Calculated properties

DFT-r2SCAN run on Hg4STe3 (P-43m), biaxially strained by +1.5% in the (001) plane finished: strain energy Es = 1.451 meV per atom, ⟨σ∥⟩ (tension positive) = 0.509 GPa
DFT-r2SCAN run on Ni2Cu2RhTa (Imm2) finished: calculated VBM–CBM gap = 0.0 eV
DFT-r2SCAN run on WTiRb2N4 (I-4), biaxially strained by -1% in the (001) plane finished: V/N = 18 A^3/atom
PET-MAD-S 1.6 (machine-learned potential) run on Zn2BaSi (P63/mmc) finished: shear modulus (VRH average) = 26.31 GPa, polycrystalline Young's modulus (Hill) = 67.02 GPa, second-order elastic constant C11 = 84.31 GPa, second-order elastic constant C12 = 40.05 GPa, second-order elastic constant C13 = 32.49 GPa, second-order elastic constant C33 = 69.25 GPa
PET-MAD-S 1.6 (machine-learned potential) run on chalcopyrite copper indium telluride finished: formation energy per atom = -0.4 eV per atom [experiment: formation enthalpy -107.1 kJ/mol]
DFT-PBEsol run on ZnAl2B6 (P6/mmm), P6/mmm order with 42% unlike pairs finished: V/N = 9 A^3/atom
DFT-r2SCAN run on Ni2CoMg5O8 (P4/mmm) (remark: not the ground state) finished: bulk elastic modulus = 182 GPa
DFT-r2SCAN run on Cu6Ti2B (Fm-3m) finished: V/N = 12 A^3/atom
rev-vdW-DF2 run on Sb2STe2 (P2/m) (remark: without LO-TO splitting) finished: highest phonon wavenumber at q = 0 (without LO–TO splitting) = 218 cm^-1
HSE12 run on In5MnPt6 (Immm) finished: calculated VBM–CBM gap = 0.0 eV
DFT-r2SCAN run on Cd3PbSeTe3 (Pmm2), biaxially strained by +0.5% in the (001) plane finished: calculated VBM–CBM gap = 1.4 eV
DFT-PBEsol run on Li3ClI2 (Imm2) finished: directional harmonic mean hole mass ⟨1/mh*⟩⁻¹ = 1.050 m_0
DFT-r2SCAN run on barium nitride (C2/m) finished: calculated VBM–CBM gap = 0.0 eV
PET-MAD-S 1.6 (machine-learned potential) run on SrCuAsF (P4/nmm) finished: formation energy per atom = -2.0 eV per atom
HSEsol run on GaAl2Ir3Sr3Ba3 (Cm) finished: calculated VBM–CBM gap = 0.0 eV
DFT (LDA) run on W6NbTa (Cmmm) (remark: doubtful) finished: near-Fermi-level density of states (DOS, window half-width ≈ 0.2 eV) = 0.349 states/eV per atom
SevenNet-l3i5 (machine-learned potential) run on Co2Ag3Ti3 (R-3m) finished: second-order elastic constant C44 = 34.98 GPa, Hill-averaged Poisson ratio = 0.379, polycrystalline longitudinal elastic wave velocity vl = 4.994 km/s, polycrystalline shear wave velocity = 2.203 km/s, ΘD (elastic) = 295.8 K
DFT-PBEsol run on Ir2CoMoV2Si3 (Amm2) finished: formation energy per atom = -0.6 eV per atom
DFT-r2SCAN run on Cu2TlCsI4 (I222) finished: crystallographic density Dx = 4.794 g/cc, mean nearest-neighbour (NN) spacing = 2.734 angstrom, cell length a = 8.370 angstrom, lattice constant b = 8.878 angstrom, unit-cell edge length c = 9.062 angstrom, mean distance between the I site and its first-shell neighbors = 2.432 angstrom
DFT-HSE06 run on Hg5Mg3S8 (R3m), at 1 GPa finished: volume strain εV = -1.660 %
PBEsol+D3(BJ) run on C4H6O2 (Fdd2) finished: directional harmonic mean hole mass ⟨1/mh*⟩⁻¹ = 3.774 m_0
r2SCAN+rVV10 run on SnGa4Ca5 (P4/mmm) finished: near-Fermi-level density of states (DOS, window half-width ≈ 0.2 eV) = 0.377 states/eV per atom
PET-OMAD-S (machine-learned potential) run on CaLaAuZn (F-43m) finished: formation energy per atom = -0.6 eV per atom
DFT-r2SCAN run on V2Co (P-3m1) (remark: doubtful) finished: crystallographic density Dx = 7.247 g/cc, mean nearest-neighbour (NN) spacing = 2.488 angstrom, cell length a = 4.123 angstrom, unit-cell edge length c = 5.006 angstrom, average distance from the Co site to its 8 nearest neighbors = 2.519 angstrom
revTPSS run on Ti4Si5Ge3 (Cm) (remark: doubtful: it includes the strain energy of another functional's geometry) finished: formation energy per atom = -0.6 eV per atom
HISS run on BeCa3N2O (P4/mmm) finished: second-order elastic constant C13 = 51.95 GPa, second-order elastic constant C33 = 232.8 GPa, second-order elastic constant C44 = 27.58 GPa, Hill-averaged Poisson ratio = 0.285, polycrystalline longitudinal elastic wave velocity vl = 7.681 km/s, polycrystalline shear wave velocity = 4.208 km/s
DFT-r2SCAN run on Ni5Rh4Ru (P3m1), biaxially strained by +0.75% in the (0001) plane finished: V/N = 13 A^3/atom
DFT-PBEsol run on MgPtSi (Pnma) finished: V/N = 16 A^3/atom
vdW-DF-C09 run on MoNb7 (P4/mmm), biaxially strained by +1.5% in the (110) plane finished: near-Fermi-level density of states (DOS, window half-width ≈ 0.2 eV) = 1.300 states/eV per atom
DFT-HSE06 run on In3CdZn2Ba6 (Immm) finished: V/N = 38 A^3/atom
DFT (LDA) run on Ti3TaC2N2 (R-3m), +2.25% biaxial strain in the (10-10) plane finished: near-Fermi-level density of states (DOS, window half-width ≈ 0.2 eV) = 0.360 states/eV per atom
DFT-PBEsol run on Co3PdSiGe3 (Cm) finished: wavenumber of the lowest-lying optical phonon at the Brillouin zone centre (negative if imaginary) = 82.14 cm^-1